First-principles data

* amorphous In-Ga-Zn oxide (In:Ga:Zn = 3:1:2), In atom (bonded to 5 O and 1 H; to 6 O without the defect; 1.81 Å from the defect) at an O vacancy holding one H (charge -1; as H on metal; the missing O was bonded to 2 In, 1 Ga and 1 Zn; nearest metals Ga at 1.9 Å, Zn at 1.9 Å, In at 2.1 Å, In at 2.3 Å and In at 3.7 Å): r2SCAN (remark: not checked against measurements; a learned potential made the glass; metals trap two of the electrons, and in HSE06 such forms are almost never as stable as charge +1; without the cell's charged background, about 0.2 eV higher per unit of positive charge; with the core hole its sign may differ) initial-state ΔBE(In 1s) vs. the In mean in the defect-free film 0.08 eV, initial-state indium 1s core-electron binding energy minus that of the same atom without the defect 0.21 eV
* amorphous InGaZnO4, In atom (bonded to 5 O; 3.20 Å from the defect) at an O vacancy holding two H (charge 0; as two H on metals; the missing O was bonded to 1 Ga and 3 Zn; nearest metals Zn at 1.7 Å, Zn at 1.9 Å, Zn at 2.5 Å, Ga at 3.1 Å and In at 3.4 Å): r2SCAN (remark: not checked against measurements; a learned potential made the glass; with the core hole its sign may differ) initial-state ΔBE(In 1s) vs. the In mean in the defect-free film 0.02 eV, initial-state indium 1s core-electron binding energy minus that of the same atom without the defect 0.17 eV
* In-Ga-Zn oxide (amorphous, 5:1:3 metal atomic ratio), In atom (bonded to 6 O; 3.21 Å from the defect) at interstitial H (charge +1; as a hydroxyl; nearest metals Zn at 2.3 Å, In at 2.6 Å, In at 2.7 Å, In at 2.8 Å and In at 2.9 Å): r2SCAN (remark: not checked against measurements; a learned potential made the glass; without the cell's charged background, about 0.2 eV higher per unit of positive charge; with the core hole its sign may differ) initial-state ΔBE(In 1s) vs. the In mean in the defect-free film 0.48 eV, initial-state indium 1s core-electron binding energy minus that of the same atom without the defect 0.25 eV
* amorphous In-Ga-Zn oxide (In:Ga:Zn = 4:2:3), In atom (bonded to 5 O and 1 H; to 5 O without the defect; 2.16 Å from the defect) at an O vacancy holding one H (charge +1; as H on metal; the missing O was bonded to 1 In, 1 Ga and 1 Zn; nearest metals Ga at 2.0 Å, Zn at 2.0 Å, In at 2.2 Å, In at 3.2 Å and In at 3.3 Å): r2SCAN (remark: not checked against measurements; a learned potential made the glass; includes a lasting rearrangement of the glass; without the cell's charged background, about 0.2 eV higher per unit of positive charge; with the core hole its sign may differ) initial-state ΔBE(In 1s) vs. the In mean in the defect-free film 0.67 eV, initial-state indium 1s core-electron binding energy minus that of the same atom without the defect 0.92 eV
* amorphous In-Ga-Zn oxide (In:Ga:Zn = 10:1:1), In atom (bonded to 5 O; 3.08 Å from the defect) at an O vacancy (charge 0; the missing O was bonded to 3 In; nearest metals In at 1.7 Å, In at 2.1 Å, In at 2.1 Å, In at 3.1 Å and In at 3.6 Å): r2SCAN (remark: not checked against measurements; a learned potential made the glass; with the core hole its sign may differ) initial-state ΔBE(In 1s) vs. the In mean in the defect-free film 0.31 eV, initial-state indium 1s core-electron binding energy minus that of the same atom without the defect 0.13 eV
* a-InZnO (In:Zn = 1:2), In atom (bonded to 5 O; to 6 O without the defect; 2.19 Å from the defect) at an O vacancy (charge 0; the missing O was bonded to 2 In and 3 Zn; nearest metals Zn at 2.0 Å, In at 2.0 Å, Zn at 2.1 Å, In at 2.2 Å and Zn at 2.5 Å): r2SCAN (remark: not checked against measurements; a learned potential made the glass; it may ionize in a larger cell; with the core hole its sign may differ) initial-state ΔBE(In 1s) vs. the In mean in the defect-free film 0.12 eV, initial-state indium 1s core-electron binding energy minus that of the same atom without the defect 0.35 eV
* amorphous In2O3, In atom (bonded to 5 O; 2.91 Å from the defect) at interstitial H (charge -1; as a hydroxyl; nearest metals In at 2.6 Å, In at 2.7 Å, In at 2.8 Å, In at 2.9 Å and In at 2.9 Å): r2SCAN (remark: not checked against measurements; a learned potential made the glass; it may ionize in a larger cell; metals trap two of the electrons, and in HSE06 such forms are almost never as stable as charge +1; includes a lasting rearrangement of the glass; without the cell's charged background, about 0.2 eV higher per unit of positive charge; with the core hole its sign may differ) initial-state ΔBE(In 1s) vs. the In mean in the defect-free film 0.23 eV, initial-state indium 1s core-electron binding energy minus that of the same atom without the defect 0.14 eV
* amorphous In-Ga-Zn oxide (In:Ga:Zn = 1:1:2), In atom (neighbours O at 2.10, 2.17, 2.21, 2.21, 2.25 and 2.28 Å; nearest metal Zn at 3.01 Å), defect-free, quenched sample 6: r2SCAN (remark: not checked against measurements; a learned potential made the glass) initial-state ΔBE(In 1s) vs. the In mean in the defect-free film 0.00 eV
* In-Ga-Zn oxide (amorphous, 3:1:1 metal atomic ratio), In atom (bonded to 5 O; 3.69 Å from the defect) at an O vacancy holding one H (charge -1; as H on metal; the missing O was bonded to 2 In and 2 Zn; nearest metals Ga at 1.6 Å, In at 1.6 Å, Zn at 2.1 Å, Ga at 3.2 Å and Zn at 3.4 Å): r2SCAN (remark: not checked against measurements; a learned potential made the glass; it may ionize in a larger cell; metals trap two of the electrons, and in HSE06 such forms are almost never as stable as charge +1; without the cell's charged background, about 0.2 eV higher per unit of positive charge; with the core hole its sign may differ) initial-state ΔBE(In 1s) vs. the In mean in the defect-free film 0.30 eV, initial-state indium 1s core-electron binding energy minus that of the same atom without the defect -0.15 eV
* a-InGaO (In:Ga = 3:1), In atom (bonded to 6 O; to 5 O without the defect; 2.76 Å from the defect) at interstitial H (charge +1; as a hydroxyl; nearest metals In at 2.7 Å, In at 2.8 Å, In at 2.8 Å, In at 3.0 Å and In at 3.0 Å): r2SCAN (remark: not checked against measurements; a learned potential made the glass; includes a lasting rearrangement of the glass; without the cell's charged background, about 0.2 eV higher per unit of positive charge; with the core hole its sign may differ) initial-state ΔBE(In 1s) vs. the In mean in the defect-free film 0.30 eV, initial-state indium 1s core-electron binding energy minus that of the same atom without the defect 0.36 eV
* In-Ga-Zn oxide (amorphous, 2:3:1 metal atomic ratio), In atom (with a share of the trapped electrons; neighbours O at 2.14, 2.18, 2.26 and 2.56 Å; nearest metal Ga at 2.63 Å; 1.39 Å from the defect) at an O vacancy (charge 0; the missing O was bonded to 1 In and 2 Ga; nearest metals In at 1.4 Å, Ga at 2.0 Å, Ga at 2.5 Å, Zn at 3.5 Å and Ga at 3.5 Å): r2SCAN (remark: not checked against measurements; a learned potential made the glass; with the core hole its sign may differ) initial-state ΔBE(In 1s) vs. the In mean in the defect-free film 0.14 eV, initial-state indium 1s core-electron binding energy minus that of the same atom without the defect 0.10 eV
* In-Ga-Zn oxide (amorphous, 4:1:1 metal atomic ratio), In atom (bonded to 5 O; 3.79 Å from the defect) at interstitial H (charge +1; as a hydroxyl; nearest metals In at 2.6 Å, In at 2.6 Å, In at 2.7 Å, In at 3.2 Å and In at 3.5 Å): r2SCAN (remark: not checked against measurements; a learned potential made the glass; the structure isn't a minimum in HSE06; without the cell's charged background, about 0.2 eV higher per unit of positive charge; with the core hole its sign may differ) initial-state ΔBE(In 1s) vs. the In mean in the defect-free film 0.20 eV, initial-state indium 1s core-electron binding energy minus that of the same atom without the defect 0.03 eV
* a-InGaO (In:Ga = 1:1), In atom (neighbours O at 2.05, 2.06, 2.08 and 2.09 Å; nearest metal In at 3.29 Å; 2.22 Å from the defect) at an O vacancy (charge +2; the missing O was bonded to 3 In and 1 Ga; nearest metals In at 2.2 Å, Ga at 2.3 Å, In at 2.5 Å, In at 2.6 Å and Ga at 3.8 Å): r2SCAN (remark: not checked against measurements; a learned potential made the glass; without the cell's charged background, about 0.2 eV higher per unit of positive charge; with the core hole its sign may differ) initial-state ΔBE(In 1s) vs. the In mean in the defect-free film 0.96 eV, initial-state indium 1s core-electron binding energy minus that of the same atom without the defect 0.71 eV
* a-InZnO (In:Zn = 1:1), In atom (bonded to 5 O and 1 H; to 6 O without the defect; 2.01 Å from the defect) at an O vacancy holding two H (charge +2; as one H on metal and a hydroxyl; the missing O was bonded to 4 In; nearest metals In at 2.0 Å, In at 2.1 Å, In at 2.4 Å, In at 2.6 Å and In at 3.5 Å): r2SCAN (remark: not checked against measurements; a learned potential made the glass; without the cell's charged background, about 0.2 eV higher per unit of positive charge; with the core hole its sign may differ) initial-state ΔBE(In 1s) vs. the In mean in the defect-free film 0.37 eV, initial-state indium 1s core-electron binding energy minus that of the same atom without the defect 0.34 eV
* amorphous In-Zn oxide (In:Zn = 1:5), In atom (bonded to 5 O; 2.88 Å from the defect) at an O vacancy holding one H (charge +1; as H on metal; the missing O was bonded to 3 In; nearest metals In at 2.1 Å, In at 2.2 Å, In at 2.9 Å, In at 3.5 Å and Zn at 3.6 Å): r2SCAN (remark: not checked against measurements; a learned potential made the glass; without the cell's charged background, about 0.2 eV higher per unit of positive charge; with the core hole its sign may differ) initial-state ΔBE(In 1s) vs. the In mean in the defect-free film 0.09 eV, initial-state indium 1s core-electron binding energy minus that of the same atom without the defect 0.19 eV
* a-InZnO (In:Zn = 5:1), In atom (bonded to 4 O and 1 H; to 5 O without the defect; 1.97 Å from the defect) at an O vacancy holding two H (charge +2; as one H on metal and a hydroxyl; the missing O was bonded to 3 In; nearest metals In at 2.1 Å, In at 2.1 Å, In at 2.3 Å, In at 3.4 Å and In at 3.6 Å): r2SCAN (remark: not checked against measurements; a learned potential made the glass; includes a lasting rearrangement of the glass; without the cell's charged background, about 0.2 eV higher per unit of positive charge; with the core hole its sign may differ) initial-state ΔBE(In 1s) vs. the In mean in the defect-free film 0.59 eV, initial-state indium 1s core-electron binding energy minus that of the same atom without the defect 0.57 eV
* In-Ga-Zn oxide (amorphous, 1:1:4 metal atomic ratio), In atom (bonded to 5 O; 3.83 Å from the defect) at an O vacancy (charge 0; the missing O was bonded to 1 In, 1 Ga and 1 Zn; nearest metals Ga at 1.4 Å, In at 1.8 Å, Zn at 2.5 Å, In at 3.5 Å and In at 3.5 Å): r2SCAN (remark: not checked against measurements; a learned potential made the glass; with the core hole its sign may differ) initial-state ΔBE(In 1s) vs. the In mean in the defect-free film 0.37 eV, initial-state indium 1s core-electron binding energy minus that of the same atom without the defect 0.01 eV
* a-InZnO (In:Zn = 1:3), In atom (bonded to 4 O; 3.05 Å from the defect) at interstitial H (charge -1; as H on metal; nearest metals Zn at 1.7 Å, Zn at 1.7 Å, Zn at 2.6 Å, In at 3.0 Å and Zn at 3.1 Å): r2SCAN (remark: not checked against measurements; a learned potential made the glass; usually not the lowest form at this charge; includes a lasting rearrangement of the glass; without the cell's charged background, about 0.2 eV higher per unit of positive charge; with the core hole its sign may differ) initial-state ΔBE(In 1s) vs. the In mean in the defect-free film 0.43 eV, initial-state indium 1s core-electron binding energy minus that of the same atom without the defect 0.14 eV
* In-Ga-Zn oxide (amorphous, 1:3:2 metal atomic ratio), In atom (bonded to 5 O; to 6 O without the defect; 2.23 Å from the defect) at an O vacancy (charge +2; the missing O was bonded to 1 In, 1 Ga and 1 Zn; nearest metals In at 2.2 Å, Ga at 2.5 Å, Zn at 2.7 Å, Zn at 3.0 Å and Ga at 3.8 Å): r2SCAN (remark: not checked against measurements; a learned potential made the glass; includes a lasting rearrangement of the glass; without the cell's charged background, about 0.2 eV higher per unit of positive charge; with the core hole its sign may differ) initial-state ΔBE(In 1s) vs. the In mean in the defect-free film 0.23 eV, initial-state indium 1s core-electron binding energy minus that of the same atom without the defect 0.26 eV
* amorphous In-Ga-Zn oxide (In:Ga:Zn = 2:1:1), In atom (with a share of the trapped electrons; neighbours O at 2.11, 2.17, 2.20 and 2.21 Å; nearest metal In at 2.86 Å; 3.76 Å from the defect) at an O vacancy holding one H (charge -1; as H on metal; the missing O was bonded to 1 In and 2 Ga; nearest metals Ga at 1.9 Å, In at 2.0 Å, Ga at 2.7 Å, Zn at 3.1 Å and Zn at 3.3 Å): r2SCAN (remark: not checked against measurements; a learned potential made the glass; it may ionize in a larger cell; metals trap two of the electrons, and in HSE06 such forms are almost never as stable as charge +1; without the cell's charged background, about 0.2 eV higher per unit of positive charge; with the core hole its sign may differ) initial-state ΔBE(In 1s) vs. the In mean in the defect-free film 0.01 eV, initial-state indium 1s core-electron binding energy minus that of the same atom without the defect -0.11 eV
* In-Ga-Zn oxide (amorphous, 1:4:1 metal atomic ratio), In atom (bonded to 5 O; to 6 O without the defect; 3.66 Å from the defect) at interstitial H (charge -1; as H on metal; nearest metals Ga at 1.5 Å, Zn at 1.7 Å, Ga at 2.9 Å, Ga at 3.3 Å and Ga at 3.4 Å): r2SCAN (remark: not checked against measurements; a learned potential made the glass; usually not the lowest form at this charge; without the cell's charged background, about 0.2 eV higher per unit of positive charge; with the core hole its sign may differ) initial-state ΔBE(In 1s) vs. the In mean in the defect-free film -0.47 eV, initial-state indium 1s core-electron binding energy minus that of the same atom without the defect -0.04 eV
* In-Ga-Zn oxide (amorphous, 2:2:1 metal atomic ratio), In atom (bonded to 6 O; 3.84 Å from the defect) at interstitial H (charge +1; as a hydroxyl; nearest metals Ga at 2.3 Å, Ga at 2.4 Å, Ga at 2.6 Å, Zn at 2.7 Å and In at 2.7 Å): r2SCAN (remark: not checked against measurements; a learned potential made the glass; without the cell's charged background, about 0.2 eV higher per unit of positive charge; with the core hole its sign may differ) initial-state ΔBE(In 1s) vs. the In mean in the defect-free film -0.57 eV, initial-state indium 1s core-electron binding energy minus that of the same atom without the defect 0.00 eV
* amorphous In-Ga-Zn oxide (In:Ga:Zn = 5:1:6), In atom (bonded to 5 O; 3.80 Å from the defect) at an O vacancy holding one H (charge -1; as H on metal; the missing O was bonded to 2 In and 2 Zn; nearest metals Zn at 1.9 Å, In at 2.1 Å, In at 2.1 Å, Zn at 2.5 Å and In at 3.2 Å): r2SCAN (remark: not checked against measurements; a learned potential made the glass; it may ionize in a larger cell; metals trap two of the electrons, and in HSE06 such forms are almost never as stable as charge +1; without the cell's charged background, about 0.2 eV higher per unit of positive charge; with the core hole its sign may differ) initial-state ΔBE(In 1s) vs. the In mean in the defect-free film 0.47 eV, initial-state indium 1s core-electron binding energy minus that of the same atom without the defect 0.06 eV
* In-Ga-Zn oxide (amorphous, 3:2:1 metal atomic ratio), In atom (neighbours O at 2.16, 2.18, 2.19 and 2.25 Å; H at 1.78 Å; nearest metal Ga at 2.93 Å; 1.78 Å from the defect) at an O vacancy holding two H (charge 0; as two H on metals; the missing O was bonded to 2 In and 1 Zn; nearest metals In at 2.0 Å, Zn at 2.3 Å, In at 2.4 Å, Ga at 2.8 Å and Ga at 3.4 Å): r2SCAN (remark: not checked against measurements; a learned potential made the glass; with the core hole its sign may differ) initial-state ΔBE(In 1s) vs. the In mean in the defect-free film 0.83 eV, initial-state indium 1s core-electron binding energy minus that of the same atom without the defect 0.33 eV